{"formula": "diamond cubic Si", "sg": "Fd-3m", "case": "B_Si–Fe_i complex, charge +1, spin 2, about Cs symmetry, nucleus: Si with 1 B at 2.14 Å, 3 Si at 2.37 to 2.45 Å and 1 Fe at 2.64 Å, 2.64 Å from the atom with the most spin", "xc": "HSE", "remark": "the isotropic part lacks core polarization", "eigenvalue of A(²⁹Si) closest to zero [MHz]": -3.99, "intermediate-magnitude principal value of the ²⁹Si hyperfine tensor [MHz]": -4.44, "largest-magnitude principal value of the ²⁹Si hyperfine tensor [MHz]": -6.63}
{"formula": "4H-SiC", "sg": "P63mc", "case": "vacancy of Si, 4H polytype, charge -1, spin 3/2, on the hexagonal site of Si, about C3v symmetry, nucleus: Si with 4 C at 1.83 to 1.91 Å, 1.83 Å from the atom with the most spin, mean of 9 alike", "xc": "HSE", "remark": "the isotropic part lacks core polarization", "eigenvalue of A(²⁹Si) closest to zero [MHz]": 8.48, "intermediate-magnitude principal value of the ²⁹Si hyperfine tensor [MHz]": 9.04, "largest-magnitude principal value of the ²⁹Si hyperfine tensor [MHz]": 9.28}
{"formula": "β-N4Si3", "case": "C_i, charge 0, spin 1, about Cs symmetry, nucleus: Si with 4 N at 1.73 to 1.74 Å, 5.25 Å from the atom with the most spin", "xc": "HSE", "remark": "the isotropic part lacks core polarization", "eigenvalue of A(²⁹Si) closest to zero [MHz]": -3.73, "intermediate-magnitude principal value of the ²⁹Si hyperfine tensor [MHz]": -3.86, "largest-magnitude principal value of the ²⁹Si hyperfine tensor [MHz]": -4.76}
{"formula": "alpha-quartz O2Si", "sg": "P3221", "case": "v_Si, charge -1, spin 1/2, about C1 symmetry, nucleus: Si with 4 O at 1.61 to 1.64 Å, 3.68 Å from the atom with the most spin", "xc": "HSE", "remark": "this charge is never the stable one; the isotropic part lacks core polarization", "eigenvalue of A(²⁹Si) closest to zero [MHz]": 0.27, "intermediate-magnitude principal value of the ²⁹Si hyperfine tensor [MHz]": 0.71, "largest-magnitude principal value of the ²⁹Si hyperfine tensor [MHz]": 1.27}
{"formula": "Si2N2O", "sg": "Cmc21", "case": "N on O's site next to a vacancy of O, charge 0, spin 1/2, about Cs symmetry, nucleus: Si with 4 N at 1.69 to 1.73 Å, 1.69 Å from the atom with the most spin, mean of 2 alike", "xc": "HSE", "remark": "the isotropic part lacks core polarization", "eigenvalue of A(²⁹Si) closest to zero [MHz]": 30.0, "intermediate-magnitude principal value of the ²⁹Si hyperfine tensor [MHz]": 32.7, "largest-magnitude principal value of the ²⁹Si hyperfine tensor [MHz]": 33.9}